* Zr2N (space group I41/amd): PBEsol (remark: without LO-TO splitting) maximum zone-center phonon frequency (no LO-TO splitting) 549 cm^-1
* Au2InCuSb2 (space group R3m): LDA (remark: doubtful: it includes the strain energy of another functional's geometry) formation enthalpy 0.0 eV per atom
* AuTaO3 (space group R-3c): PBEsol lowest optical phonon frequency at Γ (imaginary shown as negative) -47.58 cm^-1
* rock-salt gallium nitride, (110)-plane biaxial strain: +4.5%, cell clamped out of plane: TM E_strain 57.77 meV/atom, average in-plane normal stress (+ tensile, − compressive) 21.41 GPa
* sodium antimonite (space group C2/c): LAK computed band-gap energy 1.9 eV
* Hf4CuGaC2 (space group P-6m2): PBEsol formation enthalpy -0.6 eV per atom
* ordered Cs0.5K0.5Br0.5I0.5 (space group R3m): PBEsol+D3 computed band-gap energy 4.0 eV
* TiPtHg (space group P4/nmm), applied [100]–[001] shear of +1.2%: LDA (VWN) density of states within about 0.2 eV of the Fermi energy 0.933 states/eV per atom
* KLiS (space group P-6m2): PBEsol formation enthalpy -1.2 eV per atom
* BaCu2Ni (space group R3m): PBEsol (remark: without LO-TO splitting) maximum zone-center phonon frequency (no LO-TO splitting) 247 cm^-1
* BaAu3 (space group R-3m): HSE06 lowest optical phonon frequency at Γ (imaginary shown as negative) 38.84 cm^-1
* B8 barium oxide, +2.4% uniaxial strain parallel to [1-100]: r²SCAN E_strain 2.745 meV/atom, uniaxial tensile stress (negative in compression) 1.794 GPa